{"formula": "SiSiSi on the (0001) surface of ruthenium", "xc": "r2SCAN+rVV10//rev-vdW-DF2", "remark": "the same calculation in rev-vdW-DF2 missed its lab check; an adsorbate's atoms are at most weakly bonded to each other; some starts fell apart, so it may be short-lived", "E_f (vs. SiH₄(g), H₂(g)) [eV]": -3.58}
{"formula": "zinc-blende BP", "sg": "F-43m", "case": "interstitial H", "xc": "DD-RSH-CAM", "remark": "not checked against measurements", "(+/0) level relative to the valence band maximum [eV]": 0.98, "(+/0) level's depth below the conduction band minimum [eV]": 0.97, "(0/-) level relative to the valence band maximum [eV]": 1.29, "(0/-) level's depth below the conduction band minimum [eV]": 0.66}
{"formula": "InGaZnO₄ in the amorphous state", "case": "O atom (bonded to 1 In and 2 Ga; 2.70 Å from the defect) at interstitial H (charge -1; as H on metal; nearest metals Ga at 1.8 Å, In at 1.9 Å, Ga at 2.7 Å, Zn at 3.0 Å and In at 3.1 Å)", "xc": "LAK on r2SCAN geometries", "remark": "such values missed their lab check; a learned potential made the glass; usually not the lowest form at this charge", "¹⁷O quadrupole coupling constant (C_Q) [MHz]": 4.49}
{"formula": "non-crystalline Al₂O₃ with 7.2 surface OH groups per square nanometer", "case": "tricarbonyl(cycloheptatriene)molybdenum adsorbed on a full inhibitor layer of bis(dimethylamino)dimethylsilane (bound by SiMe2(NMe2)2 + H* → SiC4H12N* + C2H7N; 1.8 per nm²), less one molecule per cell,, 1.11 nm² cell", "xc": "r2SCAN+rVV10", "remark": "not checked against measurements; includes a rearrangement of the surface; one patch of a glass that a learned potential made; the slab has a lower form", "molecular E_ads, negative for exothermic adsorption [eV]": -1.14}
{"formula": "alpha-quartz silica", "sg": "#154", "case": "substitutional Sb on the Si site, in its lowest form at each charge", "xc": "DFT-HSE06", "remark": "the supercell may bias an open shell's anisotropy; not checked against measurements", "rate of change of formation energy with (001) in-plane biaxial tensile strain at charge 0 [meV/%]": -34, "strain derivative of the defect formation energy for uniaxial stress along [100] (tensile strain positive), charge state 0, minimum over defect orientations [meV/%]": -21, "highest slope of formation energy vs. tensile strain among defect orientations, uniaxial stress along [100], charge 0 [meV/%]": -6}
{"formula": "an extra Cu atom in amorphous sp²-bonded BN", "case": "charge -1, mean over cells' lowest sites", "xc": "DFT-r2SCAN", "remark": "the glass is a bond-switching model", "Cu Bader charge [e]": 0.49, "net magnetic moment (spin) [Bohr magnetons]": 0}
{"formula": "OCH₂CF₃⁺ (rearranged structure) + ZnCl⁻ ion-pair channel of electron collisions with ZnCl(OCH₂CF₃) in the gas phase", "xc": "PBE0-D3(BJ)//ωB97X-D3(BJ)", "remark": "not checked against measurements", "thermochemical reaction threshold ΔE(0 K) [eV]": 9.40}
{"formula": "beta-Ga2O3", "sg": "C2/m", "case": "C on O's site, on the O site with 4 Ga neighbours at a mean 2.01 Å, net spin 1 μB at charge -1 and 0 μB at charge -2, in a metastable form at charge -1", "xc": "DFT-HSE06", "(-/2-) level relative to the valence band maximum [eV]": 3.27, "(-/2-) level's depth below the conduction band minimum [eV]": 0.94}
{"formula": "reaction H2* + Br* → HBr* + H* on Si-terminated hexagonal MoSi2(10-11)", "xc": "r2SCAN+rVV10//rev-vdW-DF2", "remark": "the same calculation in rev-vdW-DF2 missed its lab check; the surface itself rearranges; DFT didn't follow the whole path", "activation barrier with respect to the separately adsorbed reactants [eV]": 1.29}
{"formula": "the gas-phase dissociative ionization e⁻ + tBuOH → CH3C(CH2)(CH3)OH⁺ (rearranged) + H + 2 e⁻", "case": "parent molecule: tert-butanol", "xc": "B2GP-PLYP-D3(BJ)//ωB97X-D3(BJ)", "remark": "this method's mean absolute error is over its lab check's limit", "thermochemical reaction threshold ΔE(0 K) [eV]": 10.09}
{"formula": "alpha-bismuth telluride", "case": "substitutional C on the Bi site", "xc": "r2SCAN+rVV10", "number of unpaired electrons (q = 0)": 1, "number of unpaired electrons (q = -1)": 0.0, "μ_C in the PAW sphere at defect charge state q = 0 [Bohr magnetons]": 0.29}
{"formula": "w-Al₀.₇₅Sc₀.₂₅N:La with La at 16.7% of cation sites", "case": "stress-free, one quasi-random Al28Sc12La8N48 cell", "xc": "DFT-PBEsol", "remark": "the same calculation in r2SCAN+rVV10 missed its lab check", "in-plane optical dielectric constant (perpendicular to c)": 6.25, "ε_∞,∥": 6.39}
{"formula": "near-interface oxygen vacancy in a-HfO₂/a-SiO₂", "case": "2.0 Å into the amorphous HfO2 from interface 1, total charge 0, reaction: among the atoms of the O vacancy + H2, a step that breaks Hf-H, Hf-O, Hf-H, Hf-O, Hf-O and Hf-H and forms Hf-O, Hf-H, Hf-O, Hf-O, Hf-O, Hf-O, Hf-H, Hf-H and O-Si", "xc": "DFT-HSE06", "remark": "one path at one site in one model; a more direct path may be much lower; may include a change elsewhere in the stack; not checked against measurements", "transition-state energy relative to the isolated neutral site and gas-phase H₂ [eV]": -0.24}
{"formula": "tetragonal (P42/nmc) ZrO2 with La on 6.25% of the cation sites and W on 3.12% of the cation sites", "case": "stress-free, one quasi-random Zr29La2WO64 cell", "xc": "DFT-HSE06", "remark": "not checked against measurements", "one third of the trace of the optical dielectric tensor": 4.71}
{"formula": "solid Rh(cod)(C5H5)", "case": "molecular crystal, space group P21/c, 4 formula units per primitive cell, hypothetical packing copied from the Co analogue", "xc": "PBE0-D4//rev-vdW-DF2", "remark": "the same calculation in rev-vdW-DF2 missed its lab check on differences between like compounds; melting and decomposition are ignored; this method overstates metal-organics' vapor pressures, on average over tenfold; a very soft mode may overstate the entropy and pressure", "log10(p_vap/Pa) at 25 °C": 0.3, "log10(p_vap/Pa) at 50 °C": 1.5, "log10(p_vap/Pa) at 100 °C": 3.4, "log10(p_vap/Pa) at 150 °C": 4.9, "T_subl at p_sat = 1 Torr [K]": 338}
{"formula": "silicon", "case": "substitutional C paired with N at an interstitial site, charge 0, spin 1/2, about C1 symmetry, nucleus: Si with 1 N at 1.73 Å, 1 C at 1.91 Å and 1 Si at 2.37 Å, with the most spin", "xc": "r2SCAN on HSE06 geometries", "remark": "the isotropic part lacks core polarization", "isotropic hyperfine constant a(²⁹Si) [MHz]": -270, "²⁹Si dipolar hyperfine coupling T (A∥ = a_iso + 2T) [MHz]": -47.4}